First-principles data

* NiFeHf amorphous alloy (atomic ratio Ni:Fe:Hf = 49:40:11): DFT (r2SCAN) (remark: a learned potential made the glass) harmonic heat capacity (500 K) 0.344 J/(g K), harmonic heat capacity (600 K) 0.346 J/(g K)
* a-MoWBN (atomic ratio Mo:W:B:N = 44:6:40:10): DFT (r2SCAN) (remark: a learned potential made the glass) harmonic heat capacity (500 K) 0.377 J/(g K), harmonic heat capacity (600 K) 0.390 J/(g K)
* a-La21.7Hf18.5O40N19.7: r2SCAN+rVV10 (remark: a learned potential made the glass) harmonic heat capacity (100 K) 0.139 J/(g K), harmonic heat capacity (150 K) 0.193 J/(g K), harmonic heat capacity (200 K) 0.233 J/(g K), harmonic heat capacity (250 K) 0.260 J/(g K), harmonic heat capacity (300 K) 0.280 J/(g K), harmonic heat capacity (400 K) 0.304 J/(g K)
* ZrBeTiCuNi amorphous alloy (atomic ratio Zr:Be:Ti:Cu:Ni = 41:23:14:12:10): DFT (r2SCAN) (remark: a learned potential made the glass) harmonic heat capacity (500 K) 0.400 J/(g K), harmonic heat capacity (600 K) 0.405 J/(g K)
* a-Al24Si18.1O29.5N28.4: r2SCAN+rVV10 (remark: a learned potential made the glass) harmonic heat capacity (500 K) 0.987 J/(g K), harmonic heat capacity (600 K) 1.05 J/(g K)
* a-Hf23.7Al6.2Ti4.5O65.6: r2SCAN+rVV10 (remark: a learned potential made the glass) harmonic heat capacity (100 K) 0.127 J/(g K), harmonic heat capacity (150 K) 0.194 J/(g K), harmonic heat capacity (200 K) 0.250 J/(g K), harmonic heat capacity (250 K) 0.292 J/(g K), harmonic heat capacity (300 K) 0.323 J/(g K), harmonic heat capacity (400 K) 0.364 J/(g K)
* a-Si31.7Ge1.7O66.7: r2SCAN+rVV10 (remark: a learned potential made the glass; the cells have voids) harmonic heat capacity (100 K) 0.254 J/(g K), harmonic heat capacity (150 K) 0.399 J/(g K), harmonic heat capacity (200 K) 0.521 J/(g K), harmonic heat capacity (250 K) 0.624 J/(g K), harmonic heat capacity (300 K) 0.711 J/(g K), harmonic heat capacity (400 K) 0.846 J/(g K)
* a-Al30.1Hf6.7Sr2.3O60.9: r2SCAN+rVV10 (remark: a learned potential made the glass) harmonic heat capacity (100 K) 0.172 J/(g K), harmonic heat capacity (150 K) 0.286 J/(g K), harmonic heat capacity (200 K) 0.385 J/(g K), harmonic heat capacity (250 K) 0.465 J/(g K), harmonic heat capacity (300 K) 0.528 J/(g K), harmonic heat capacity (400 K) 0.613 J/(g K)
* a-Sn24.6In5.8Zn5.8O63.8: r2SCAN+rVV10 (remark: a learned potential made the glass) harmonic heat capacity (100 K) 0.163 J/(g K), harmonic heat capacity (150 K) 0.242 J/(g K), harmonic heat capacity (200 K) 0.303 J/(g K), harmonic heat capacity (250 K) 0.349 J/(g K), harmonic heat capacity (300 K) 0.382 J/(g K), harmonic heat capacity (400 K) 0.424 J/(g K)
* amorphous Zr68P18Cu14: DFT (r2SCAN) (remark: a learned potential made the glass) harmonic heat capacity (500 K) 0.318 J/(g K), harmonic heat capacity (600 K) 0.321 J/(g K)
* a-La26Al14O60: r2SCAN+rVV10 (remark: a learned potential made the glass) harmonic heat capacity (100 K) 0.185 J/(g K), harmonic heat capacity (150 K) 0.264 J/(g K), harmonic heat capacity (200 K) 0.321 J/(g K), harmonic heat capacity (250 K) 0.363 J/(g K), harmonic heat capacity (300 K) 0.393 J/(g K), harmonic heat capacity (400 K) 0.432 J/(g K)
* a-GeAsTeSe (atomic ratio Ge:As:Te:Se = 13:42:25:20): r2SCAN+rVV10 (remark: a learned potential made the glass) harmonic heat capacity (100 K) 0.201 J/(g K), harmonic heat capacity (150 K) 0.237 J/(g K), harmonic heat capacity (200 K) 0.255 J/(g K), harmonic heat capacity (250 K) 0.264 J/(g K), harmonic heat capacity (300 K) 0.269 J/(g K), harmonic heat capacity (400 K) 0.274 J/(g K)